Q: What does r2SCAN meta-GGA give for HfPtGe (001) (space group Pnma, orthorhombic) (film thickness 15.3 Å)?
A: The average nearest-neighbor distance ⟨d_NN⟩ is 2.603 Å, the vertical distance between the film's topmost and bottommost nuclei is 13.98 Å and the shortest interatomic distance d_min is 2.499 Å.

Q: What does r2SCAN meta-GGA give for the (010) surface of Li2PtO3 (space group C2/m) (9.0 Å film)?
A: The average nearest-neighbor distance ⟨d_NN⟩ is 1.979 Å, the vertical distance between the film's topmost and bottommost nuclei is 7.844 Å and the shortest interatomic distance d_min is 1.847 Å.

Q: What does DFT (PBEsol) give for LaSb₂ (010) (space group P2₁/c, monoclinic) (film thickness 14.5 Å)?
A: The average nearest-neighbor distance ⟨d_NN⟩ is 2.978 Å, the vertical distance between the film's topmost and bottommost nuclei is 12.60 Å and the shortest interatomic distance d_min is 2.791 Å.

Q: What does DFT (PBEsol) give for a film with its surfaces parallel to the (110) planes of ZrTiCu (thickness ~9 Å, Ag replacing the outermost Cu atoms)?
A: The average nearest-neighbor distance ⟨d_NN⟩ is 2.693 Å, the vertical height h between the lowest and highest atoms is 6.754 Å and the nearest-neighbor distance between a substituted site and the rest of the film is 2.666 Å.